Relaxed structures from a DFT study of the aqueous equilibrium [Ga(C3H4N2)2(H2O)4]³⁺ + C3H4N2 ⇌ [Ga(C3H4N2)3(H2O)3]³⁺ + H2O; ligand, in any protonation state: imidazole

They can include metastable forms and fragments. Learned potentials proposed many of the starting structures.

A dissolved species (9 C, 1 Ga, 18 H, 6 N and 3 O atoms, charge +3, singlet), relaxed in B3LYP-D4 in a continuum of water:
37
pbc="F F F"
Ga -0.031 -0.596 0.665
C 1.922 3.104 0.618
C 0.829 2.303 0.427
N 1.17 1.007 0.781
C 2.443 1.026 1.177
N 2.918 2.277 1.09
H 2.076 4.168 0.463
H -0.16 2.56 0.062
H 3.018 0.171 1.519
C 1.481 -1.132 -3.199
C 1.382 -0.455 -2.014
N 0.52 -1.151 -1.183
C 0.106 -2.227 -1.853
N 0.671 -2.239 -3.069
H 2.045 -0.928 -4.105
H 1.859 0.471 -1.707
H -0.582 -2.983 -1.486
C -3.224 1.387 -1.173
C -2.075 0.644 -1.201
N -1.676 0.407 0.105
C -2.567 0.995 0.905
N -3.509 1.591 0.16
H -3.852 1.779 -1.967
H -1.514 0.274 -2.052
H -2.544 1.003 1.99
O 1.487 -1.815 1.395
O -0.489 -0.287 2.67
O -1.226 -2.289 0.842
H -2.159 -2.14 1.077
H 1.408 -2.137 2.309
H -0.829 -1.042 3.181
H 3.866 2.56 1.336
H 0.519 -2.957 -3.777
H -4.305 2.109 0.53
H 0.201 0.129 3.215
H -0.906 -3.005 1.418
H 1.733 -2.582 0.849

A dissolved species (9 C, 1 Ga, 16 H, 6 N and 2 O atoms, charge +3, singlet), relaxed in B3LYP-D4 in a continuum of water:
34
pbc="F F F"
Ga 0.011 0.028 0.018
C 0.233 -1.259 -2.655
C 0.356 -0.914 -3.972
N 0.366 0.465 -4.005
C 0.25 0.938 -2.761
N 0.167 -0.09 -1.911
H 0.184 -2.239 -2.189
H 0.433 -1.516 -4.873
H 0.233 1.992 -2.494
C 2.097 3.19 1.621
C 1.344 2.617 0.635
N 1.053 1.316 1.022
C 1.617 1.111 2.216
N 2.249 2.226 2.595
H 2.534 4.181 1.713
H 0.997 3.025 -0.31
H 1.573 0.191 2.795
C -2.084 -2.571 2.424
C -0.99 -1.8 2.149
N -1.201 -1.181 0.925
C -2.395 -1.572 0.471
N -2.943 -2.41 1.357
H -2.326 -3.208 3.27
H -0.083 -1.639 2.725
H -2.856 -1.266 -0.466
O 1.537 -1.364 0.32
O -1.453 1.491 -0.247
H 0.449 1.042 -4.842
H 2.759 2.336 3.472
H -3.855 -2.855 1.25
H 2.409 -1.117 -0.035
H 1.371 -2.273 0.016
H -2.216 1.245 -0.799
H -1.822 1.879 0.566

A dissolved species (9 C, 1 Ga, 18 H, 6 N and 3 O atoms, charge +3, singlet), relaxed in B3LYP-D4 in a continuum of water:
37
pbc="F F F"
Ga 0.894 0.077 0.015
C -0.661 -1.638 -3.485
C 0.189 -0.787 -2.833
N -0.022 -0.919 -1.469
C -0.98 -1.831 -1.303
N -1.381 -2.28 -2.501
H -0.813 -1.841 -4.541
H 0.923 -0.096 -3.233
H -1.39 -2.17 -0.356
C -1.903 3.118 -0.644
C -1.351 1.895 -0.911
N -0.26 1.716 -0.076
C -0.156 2.809 0.68
N -1.133 3.669 0.357
H -2.759 3.635 -1.069
H -1.657 1.143 -1.631
H 0.595 2.988 1.444
C -1.691 -1.253 3.027
C -1.317 -0.379 2.042
N -0.107 -0.805 1.517
C 0.241 -1.913 2.172
N -0.695 -2.203 3.086
H -2.56 -1.282 3.678
H -1.826 0.507 1.677
H 1.138 -2.5 2
O 2.096 0.973 1.456
O 2.17 0.99 -1.348
O 2.312 -1.445 0.041
H -2.105 -2.982 -2.648
H -1.275 4.581 0.789
H -0.665 -3.002 3.719
H 2.212 0.49 2.292
H 2.98 1.269 1.181
H 3.084 0.66 -1.398
H 2.228 1.961 -1.315
H 3.196 -1.231 0.387
H 2.451 -1.919 -0.797

A dissolved species with 12 outer waters (9 C, 1 Ga, 42 H, 6 N and 15 O atoms, charge +3, singlet), relaxed in B3LYP-D4 in a continuum of water:
73
pbc="F F F"
Ga 0.339 0.718 -0.293
C 2.312 4.448 -0.102
C 1.2 3.666 -0.274
N 1.573 2.339 -0.162
C 2.882 2.318 0.074
N 3.354 3.574 0.115
H 2.45 5.525 -0.115
H 0.175 3.962 -0.469
H 3.49 1.429 0.213
C 1.65 0.549 -4.306
C 1.642 1.105 -3.053
N 0.778 0.376 -2.256
C 0.277 -0.597 -3.016
N 0.784 -0.52 -4.256
H 2.186 0.818 -5.212
H 2.185 1.966 -2.679
H -0.438 -1.347 -2.692
C -2.872 2.962 -1.868
C -1.698 2.267 -1.995
N -1.308 1.833 -0.741
C -2.23 2.259 0.121
N -3.187 2.94 -0.528
H -3.499 3.46 -2.602
H -1.114 2.056 -2.885
H -2.222 2.087 1.193
O 1.909 -0.499 0.146
O -0.025 0.97 1.68
O -0.875 -0.898 -0.292
H -1.783 -0.84 0.098
H 2.123 -0.744 1.085
H -0.591 0.302 2.162
H 4.327 3.83 0.281
H 0.557 -1.162 -5.039
H -4.019 3.377 -0.088
H 0.751 1.181 2.272
H -0.521 -1.794 -0.023
H 2.007 -1.331 -0.393
O 2.175 -2.823 -1.166
H 2.013 -2.807 -2.121
H 3.066 -3.237 -1.042
O -2.779 -3.871 0.295
H -3.078 -4.177 -0.574
H -1.801 -3.789 0.217
O -3.255 -1.268 0.911
H -4.129 -0.919 0.683
H -3.252 -2.23 0.668
O -1.54 -0.776 2.983
H -1.923 -0.412 3.818
H -2.289 -0.953 2.367
O -2.435 0.265 5.351
H -3.098 -0.275 5.811
H -2.851 1.137 5.265
O 0.32 -2.721 3.034
H 0.189 -3.36 3.75
H -0.415 -2.056 3.109
O 2.084 1.38 3.256
H 1.841 1.523 4.183
H 2.366 0.437 3.2
O -5.482 4.162 0.575
H -6.096 3.56 1.025
H -5.297 4.855 1.23
O -0.048 -3.327 0.383
H 0.187 -3.227 1.336
H 0.792 -3.332 -0.129
O 0.218 -2.218 -6.442
H 0.48 -3.144 -6.316
H -0.722 -2.262 -6.682
O 4.615 -3.961 -0.781
H 5.297 -3.32 -0.523
H 4.606 -4.61 -0.058
O 2.534 -1.236 2.651
H 3.351 -1.748 2.737
H 1.79 -1.846 2.896
